Simulation summary

compound, symmetry, system, theory, remark, result, lab value
Hf0.5Zr0.5O2:Ge (6.25 cat%) in the monoclinic P21/c phase, -, "clamped to the polar phase's (001) plane at -1% biaxial strain, in its own lowest orientation, one quasi-random Hf15Zr15Ge2O64 cell", r2SCAN+rVV10, -, Ge effective coordination number 5.7; mean bond length at Ge sites 1.927 Å; Hf effective coordination number 6.6; mean bond length at Hf sites 2.120 Å; Zr effective coordination number 6.6; mean bond length at Zr sites 2.128 Å, -
the gas-phase abstraction Ru(EtCp)(dmpd) + H → Ru(CH3C(CH2)CHC(CH2)CH2)(EtCp) + H2, -, "dmpd: 2,4-dimethylpentadienyl", transition-state theory with Eckart tunneling on ωB97M-V//ωB97X-D3(BJ), not checked against measurements, log10 of the reaction efficiency k/k_coll at 100 °C in the high-pressure limit -6.0; log10 of the reaction efficiency k/k_coll at 200 °C in the high-pressure limit -5.3; log10 of the reaction efficiency k/k_coll at 300 °C in the high-pressure limit -4.8; log10 of the reaction efficiency k/k_coll at 400 °C in the high-pressure limit -4.4, -
antipolar orthorhombic (Pbca) Hf0.5Zr0.5O2 with Ga on 3.12% of the cation sites and F on 1.56% of the anion sites, -, "stress-free, one quasi-random Zr16Hf15GaO63F cell", r2SCAN+rVV10, not checked against measurements, short lattice constant of the pseudocubic cell 5.007 Å; intermediate pseudocubic lattice parameter 5.061 Å; longest pseudocubic lattice parameter 5.236 Å, -
ion-pair production in the gas phase (e + TiH2Cl2 → TiHCl2⁺ + H⁻ + e), -, -, r2SCAN-D4//ωB97X-D3(BJ), not checked against measurements; a ground state's spin is unsure, thermodynamic threshold energy at 0 K 10.10 eV, -
amorphous oxide of In and Zn in the atomic ratio 1:5, -, "Zn atom (neighbours O at 1.91, 1.94, 1.99 and 2.00 Å; nearest metal Zn at 2.88 Å; 5.05 Å from the defect) at an O vacancy (charge +1; the missing O was bonded to 4 Zn; nearest metals Zn at 1.9 Å, Zn at 1.9 Å, Zn at 2.0 Å, Zn at 2.1 Å and Zn at 3.5 Å)", HSE06 on r2SCAN geometries, a learned potential made the glass; it may ionize in a larger cell; this form is never the stable one in HSE06, s-projected atomic spin population (PAW sphere) 0.004 electrons; p-electron spin moment of the atom within its PAW sphere 0.005 electrons; d-orbital spin population in the atom's PAW sphere 0.002 electrons, -
O_i in a TiN(001)/a-SiO2/TiN(001) stack with 1.7 extra O atoms/nm², -, "1.8 Å from the electrode's outer plane at interface 2, 8.6×10¹³ per cm²", r²SCAN, one site in one model, "number of electrons transferred from the defect to the electrode (Bader) -1.29; shortest bond length of the O atom, to Si 1.58 Å; Bader charge of the O atom -1.43 e", -
diamond cubic Si, Fd-3m, "Zn on Si's site next to interstitial O, charge -1, spin 1/2, about Cs symmetry, nucleus: Zn with 4 Si at 2.34 to 2.48 Å, part of the defect, 2.48 Å from the atom with the most spin", HSE06, -, ⁶⁷Zn quadrupolar coupling constant C_Q 41.8 MHz; quadrupole asymmetry parameter 0.19; spin-up minus spin-down electron count in the atom's Voronoi cell 0.145 electrons; s-projected spin magnetization within the atom's PAW sphere -0.001 electrons; atomic p spin population ρ_p (PAW sphere) 0.065 electrons; d-orbital spin population in the atom's PAW sphere 0.013 electrons, -
CuAl, No. 12, "vacancy on the Cu sublattice, cell with β = 125°", RPBE + transition-state theory with r2SCAN vibrations, the same calculation in r2SCAN missed its lab check on diffusion in compounds; the path runs obliquely to this direction, log10 of the defect diffusion coefficient along the c axis in cm²/s at 300 °C -11.1, -
"SiBCN (amorphous, 8 at% H, model formula Si28B24N54C8H10)", -, "reaction Si-N + HF → Si-F + H-N of one molecule with one Si-N bond, at one 1.74 Å bond picked as typical, with the attacked Si bonded to 4 N, and the leaving N to 1 B and 2 Si at angles of 116° and 121° to the bond", transition-state theory on r2SCAN+rVV10, not checked against measurements; the glass is a bond-switching model; other bonds change too; this glass's gap and easiest reactions may be those of defects; may be several orders of magnitude too high; the attacked bond doesn't fully break; no tunnelling or back reaction, intrinsic rate constant at 25 °C with the molecule in place at the bond (log10 of the value in s⁻¹) 2.0; reaction rate per bond at 25 °C in equilibrium with a gas reservoir at 1 bar (log10 of the value in s⁻¹) -7.3, -
"OH-covered monoclinic HfO2(-111) (2.3 terminal OH nm⁻², 2.3 bridging OH nm⁻²)", -, "band of the O-C stretch of C bonded to Mo and O (the lower in wavenumber of 2 such; one mode per cell) at the reacting site after the step Mo(CO)6 → Mo(CO)5* + CO, 1.3 nm² cell", rev-vdW-DF2, not checked against measurements; the product may have lower forms, infrared intensity per cell for polarization perpendicular to the surface 15 km/mol, -
ZrSi2, Cmcm, "(100) surface, axes: 3.7 × 14.8 × 3.7 Å", RPBE//rev-vdW-DF2, not checked against measurements, electron work function 4.25 eV, ZrSi2 (Cmcm): work function = 4.1 eV
atomic O adlayer on Si-terminated Mo3Si(110), -, 1.35 nm² cell, RPBE//rev-vdW-DF2, not checked against measurements; the surface itself rearranges; lies above a mixture of thinner and denser layers in rev-vdW-DF2, mean energy of formation per adsorbate from O2(g) at 17.7 per nm² -2.43 eV, -
2H-WSe2, -, "H interstitial complexed with N at the Se position, 2H polytype, at the measured lattice, charge 0, C3v symmetry, local vibrational mode: the highest of 5, mainly a stretch of N-H", PBEsol, -, harmonic vibrational frequency 3362 cm⁻¹, -
amorphous oxide of In and Ga in the atomic ratio 1:1, -, "O atom (bonded to 2 In and 1 Ga; 3.35 Å from the defect) at interstitial H (charge +1; as a hydroxyl; nearest metals In at 2.6 Å, In at 2.7 Å, Ga at 2.8 Å, In at 2.8 Å and Ga at 2.9 Å)", r²SCAN, such values missed their lab check; a learned potential made the glass, ¹⁷O C_Q 4.99 MHz; η (EFG) 0.52, -
Ti(CH3)2Cp2 adsorbed on Si-terminated TiSi(210) (axes b < c < a), -, -, r2SCAN+rVV10//rev-vdW-DF2, the same calculation in rev-vdW-DF2 missed its lab check, "energy of adsorption (negative = exothermic) -1.13 eV; E_form (ref. Ti(s), CH4(g), H2(g)) 11.61 eV", -
single Pd atom on freestanding pristine monolayer NbS2 in the 1H phase, -, at the transition state for passing through, rev-vdW-DF2, -, perpendicular distance from the mid-plane of the sheet 0.82 Å; QTAIM charge of Pd 0.00 e; Hirshfeld-partitioned spin magnetization on Pd 0.00 μ_B; total magnetic moment 0 μ_B; minimum Pd–S separation 2.30 Å; minimum Pd–Nb separation 2.58 Å, -
VN, No. 187, "vanadium diffusion via vacancies, self-diffusion", PBEsol on r2SCAN geometries, not checked against measurements; activation energies built on it missed their lab check, activation energy for migration in three dimensions 2.78 eV, -
the reaction W(CH3NCH2)(N(CH3)2)* → W(N(CH3)2)* + CH3NCH2* on W(110), -, -, rev-vdW-DF2, this method missed its lab check, barrier height from the adsorbed reactant to the transition state 1.16 eV, -
InGaZnO4 in a low-density amorphous state at 5.53 g/cm³, -, "Ga atom (bonded to 4 O; to 6 O without the defect; 2.09 Å from the defect) at an O vacancy (charge +2; the missing O was bonded to 2 Ga and 1 Zn; nearest metals Ga at 1.8 Å, Zn at 2.0 Å, Ga at 2.1 Å, Ga at 3.3 Å and Ga at 3.7 Å)", r²SCAN, such values missed their lab check; a learned potential made the glass, C_Q(⁷¹Ga) 19.8 MHz; η (EFG) 0.80, -
gaseous PH2(SH), -, name: (sulfanyl)phosphine, ωB97M-V//ωB97X-D3(BJ), not checked against measurements, vertical ionisation energy (VIE) 9.88 eV; adiabatic ionization energy 9.07 eV; EA_adiab 0.02 eV; VDE of the anion 1.49 eV, -
amorphous oxide of Ga and Zn in the atomic ratio 2:1, -, "Ga atom (bonded to 4 O; 3.97 Å from the defect) at interstitial H (charge +1; as a hydroxyl; nearest metals Zn at 2.3 Å, Ga at 2.4 Å, Zn at 2.6 Å, Zn at 2.8 Å and Ga at 3.1 Å)", LAK on r2SCAN geometries, such values missed their lab check; a learned potential made the glass, C_Q(⁷¹Ga) 14.8 MHz, -
"amorphous multicomponent oxide with In, Ga and Zn cations in a mole ratio of 1:1:4", -, "Ga atom (neighbours O at 1.83, 1.89, 2.01 and 2.16 Å; H at 1.58 Å; nearest metal In at 2.90 Å; 1.58 Å from the defect) at an O vacancy holding one H (charge +1; as H on metal; the missing O was bonded to 1 Ga and 3 Zn; nearest metals Ga at 1.7 Å, Zn at 1.9 Å, Zn at 2.5 Å, Zn at 2.6 Å and Zn at 3.2 Å)", HSE06 ΔSCF on r2SCAN geometries, "not checked against measurements; a learned potential made the glass; includes a lasting rearrangement of the glass; without the cell's charged background, about 0.2 eV higher per unit of positive charge", Ga 2p BE shift vs. mean Ga BE of the defect-free film 0.21 eV, -
InP (F-43m) with Be on 3.12% of the In sites (6.1×10²⁰ cm⁻³), -, "periodic array of neutral dopants, at the undoped r2SCAN+rVV10 lattice, no spin-orbit coupling", LAK on r2SCAN geometries, not checked against measurements, E_V − E_F (undoped host with the same number of holes in jellium) 0.165 eV, -
RbAu5, No. 191, r2SCAN structure, HSE06 + Boltzmann transport with a constant mean free path, the same calculation in r2SCAN missed its lab check; a component's sign depends on the scattering that is assumed, "ordinary Hall coefficient for B ∥ a and ω_cτ ≪ 1 at 295 K (R_H < 0 for electrons) -1.14 ×10⁻¹⁰ m³/C; low-field ordinary R_H (295 K, H ∥ c) -3.65 ×10⁻¹⁰ m³/C; direction-averaged ordinary low-field Hall coefficient R_H at 295 K (negative for electrons) -1.97 ×10⁻¹⁰ m³/C", -
6-cation-layer free-standing (10-10) slab of hexagonal wurtzite GaN (P63mc), -, "at +2% biaxial strain, bare", r2SCAN+rVV10, not checked against measurements, "average Bader charge per cation in cation layer 1 from each surface, both sides averaged 1.59 e; average Bader charge per cation in cation layer 2 from each surface, both sides averaged 1.62 e; average Bader charge per cation in cation layer 3 from each surface, both sides averaged 1.61 e", -
bimolecular gas-phase abstraction step SiCl3 + ZrCl4 → SiCl4 + ZrCl3, -, -, r2SCAN-D4//ωB97X-D3(BJ), the same calculation in ωB97M-V missed its lab check on activation energies; the saddle lies below the separated products, ΔH‡(298 K) relative to separated reactants on the doublet surface 19.0 kJ/mol, -
amorphous Si3N4 with 4.3×10¹⁴ cm⁻² NH2 and 4.3×10¹⁴ cm⁻² NH, -, "MoCl5 adsorbed on a full inhibitor layer of 1,2,4-triazole (bound by triazole + NH2* → C2H2N3* + NH3; 3.4 per nm²), 1.16 nm² cell", r2SCAN+rVV10, one patch of a glass that a learned potential made; the slab has a lower form, smallest separation between an Mo atom of the molecule and an N atom of an inhibitor 2.24 Å; h(Mo) of the precursor above the uppermost heavy atom of the unperturbed layer 1.7 Å; q_Bader of the adsorbed molecule -0.14 e, -
SrTiO3 perovskite (1 Mg_Ti + 1 O vacancy per 4 f.u.), -, "lowest arrangement found, stress-free, space group Pm, pseudocubic axes a ≤ b ≤ c, single domain at 0 K and fixed strain", r2SCAN+rVV10 with PBEsol's Born charges and ε∞, "this method missed its lab check; a very soft mode makes the permittivity uncertain along one axis; the cell is polar, so this may be a frozen ferroelectric's response; omits the quantum motion that keeps real SrTiO3 non-polar", isotropic average of the static dielectric tensor 146; ε_a(0) 91.7; static permittivity in the b direction 66.3; static ε_r along c 280, -
fcc Al Σ11[1-10](554)/(-1-18) ATGB, -, -, RPBE, the same calculation in r2SCAN missed its lab check, grain boundary energy per unit area 0.351 J m-2, -
"freestanding (100)-oriented ZrO2 thin film 6 cation layers thick, cut from the ferroelectric orthorhombic Pca2_1 phase", -, "polar axis c, 1×2 cell, bare, doped with 2 Gd for Zr and 1 O vacancy per 51 Å² cell, dopants in the outermost cation layer", one-shot HSE06 on r2SCAN+rVV10 orbitals and geometries, not checked against measurements; the doped film is only metastable; the k-mesh can miss a band edge; 4f levels left out, dopant-side surface ionization potential 7.57 eV; VBM depth below the far-side vacuum level 8.34 eV; electron affinity χ on the dopant side 2.35 eV; electron affinity χ on the far side of the film 3.11 eV; computed energy gap (counting any surface states) 5.23 eV, -
polar o-HfO2 with 3.12% of the cations replaced by Ca and 1.56% of the O sites left vacant as compensation, -, "clamped to the polar phase's (001) plane at +3% biaxial strain, in its own lowest orientation, one quasi-random Hf31CaO63 cell", r2SCAN+rVV10, not checked against measurements, short lattice constant of the pseudocubic cell 4.937 Å; intermediate pseudocubic lattice parameter 5.172 Å; longest pseudocubic lattice parameter 5.392 Å, -
"Ru growth on Ru(0001) by thermal ALD, half-cycle A: Ru(dmbd)(CO)3, half-cycle B: HCOOH", -, "doses: 10 Pa for 2 s then 100 Pa for 10 s, with 5 s purges, dmbd: 2,3-dimethylbutadiene", a mean-field microkinetic model on rev-vdW-DF2 (worse than guessing on published processes), "this model missed its lab check; the model has no sink for the precursor's carbon, so any that stays limits growth; the precursor may go on decomposing, so the real window may end far lower; the film may be impure", minimum ALD-window substrate temperature (50–400 °C scanned) 375 °C, -